DFT results

We ran r2SCAN on an O atom (bonded to 2 Ga and 1 Zn at 1.84 to 1.99 Å) in low-density a-InGaZnO4 model with ρ = 5.24 g·cm⁻³ (quenched sample no. 2, free of defects) (remark: such values missed their lab check; a learned potential made the glass) and found that its quadrupole coupling C_Q of ¹⁷O is 5.51 MHz and its field-gradient asymmetry η is 0.32.